{"compound": "rhombohedral Ru3Ti2Sb2", "space_group": "R3m", "method": "r²SCAN", "average ħω_LO [meV]": 36}